r2SCAN meta-GGA run on glassy Al–B–Si–Y–O (14.2 at.% Al, 12.6 at.% B, 8.4 at.% Si, 3.1 at.% Y and 61.7 at.% O) (remark: a learned potential made the glass) finished: static dielectric constant = 6.07
r2SCAN meta-GGA run on glassy GeSbSe (atomic ratio Ge:Sb:Se = 15:35:50) (remark: a learned potential made the glass) finished: static dielectric constant = 28.4
r2SCAN meta-GGA run on glassy Sn–In–Si–Hf–O (19.5 at.% Sn, 9.4 at.% In, 4.2 at.% Si, 1.7 at.% Hf and 65.1 at.% O) (remark: a learned potential made the glass) finished: static dielectric constant = 14.7
r2SCAN meta-GGA run on glassy In–Sn–W–O (14.1 at.% In, 13.5 at.% Sn, 6.1 at.% W and 66.3 at.% O) (remark: a learned potential made the glass) finished: static dielectric constant = 14.9
r2SCAN meta-GGA run on amorphous Zn43In30Ga27 oxide (remark: a learned potential made the glass) finished: static dielectric constant = 13.9
r2SCAN meta-GGA run on glassy Si–La–O (24.9 at.% Si, 10.2 at.% La and 65 at.% O) (remark: a learned potential made the glass) finished: static dielectric constant = 9.60
r2SCAN meta-GGA run on glassy Zr–Si–Sr–O (28.5 at.% Zr, 3.7 at.% Si, 1.7 at.% Sr and 66.1 at.% O) (remark: a learned potential made the glass) finished: static dielectric constant = 19.8
r2SCAN meta-GGA run on glassy AsSeS (atomic ratio As:Se:S = 23:37:40) (remark: a learned potential made the glass) finished: static dielectric constant = 8.36
r2SCAN meta-GGA run on glassy Si–Li–B–O (23.6 at.% Si, 12 at.% Li, 4.4 at.% B and 59.9 at.% O) (remark: a learned potential made the glass) finished: static dielectric constant = 5.43
r2SCAN meta-GGA run on amorphous Si47Al25Zn16La12 oxide (remark: a learned potential made the glass) finished: static dielectric constant = 8.19
r2SCAN meta-GGA run on glassy GeSiTe (atomic ratio Ge:Si:Te = 10:37:53) (remark: a learned potential made the glass) finished: static dielectric constant = 12.0
r2SCAN meta-GGA run on amorphous Sn39In36Ga25 oxide (remark: a learned potential made the glass) finished: static dielectric constant = 15.4
r2SCAN meta-GGA run on glassy La–Ti–Hf–O (13.5 at.% La, 11.7 at.% Ti, 10.3 at.% Hf and 64.4 at.% O) (remark: a learned potential made the glass) finished: static dielectric constant = 22.7
r2SCAN meta-GGA run on glassy Ti–Hf–Al–O (13.9 at.% Ti, 12.2 at.% Hf, 8.7 at.% Al and 65.2 at.% O) (remark: a learned potential made the glass) finished: static dielectric constant = 18.1
r2SCAN meta-GGA run on amorphous In50Si30Ga11Al9 oxide (remark: a learned potential made the glass) finished: static dielectric constant = 10.6
r2SCAN meta-GGA run on glassy Sn–Ga–O (25.8 at.% Sn, 9.1 at.% Ga and 65.2 at.% O) (remark: a learned potential made the glass) finished: static dielectric constant = 13.5
r2SCAN meta-GGA run on glassy Zr–Hf–Si–O (17.3 at.% Zr, 13 at.% Hf, 3 at.% Si and 66.7 at.% O) (remark: a learned potential made the glass) finished: static dielectric constant = 20.2
r2SCAN meta-GGA run on glassy Si–Al–P–Ba–O (13.2 at.% Si, 9.5 at.% Al, 9.5 at.% P, 1.7 at.% Ba and 66.1 at.% O) (remark: a learned potential made the glass) finished: static dielectric constant = 4.85
r2SCAN meta-GGA run on amorphous Si65La35 oxynitride with 65% N (remark: a learned potential made the glass) finished: static dielectric constant = 15.5
r2SCAN meta-GGA run on glassy Si–Ca–Mg–B–O–N (22.5 at.% Si, 8.4 at.% Ca, 6.7 at.% Mg, 4.2 at.% B, 41.9 at.% O and 16.3 at.% N) (remark: a learned potential made the glass) finished: static dielectric constant = 8.80
r2SCAN meta-GGA run on glassy GeAsSe (atomic ratio Ge:As:Se = 11:12:77) (remark: a learned potential made the glass) finished: static dielectric constant = 9.45
r2SCAN meta-GGA run on glassy Hf–Zr–O–N (29.8 at.% Hf, 4.8 at.% Zr, 57.5 at.% O and 7.8 at.% N) (remark: a learned potential made the glass) finished: static dielectric constant = 22.1
r2SCAN meta-GGA run on amorphous Zn65Sn24Al11 oxide (remark: a learned potential made the glass) finished: static dielectric constant = 12.7
r2SCAN meta-GGA run on glassy Hf–Zr–O (29.3 at.% Hf, 4 at.% Zr and 66.7 at.% O) (remark: a learned potential made the glass) finished: static dielectric constant = 20.3